First-principles data

| formula | system | functional | remark | principal ²⁷Al hyperfine value (smallest in size) [MHz] | principal ²⁷Al hyperfine value (middle in size) [MHz] | principal ²⁷Al hyperfine value (largest in size) [MHz] |
|---|---|---|---|---|---|---|
| aluminum nitride | Ge_Al–Ge_Al, charge -1, spin 1/2, about Cs symmetry, nucleus: Al with 4 N at 1.82 to 1.90 Å, 4.42 Å from the atom with the most spin, mean of 2 alike | DFT-HSE06 | this charge is never the stable one; the isotropic part lacks core polarization | 6.05 | 6.26 | 6.70 |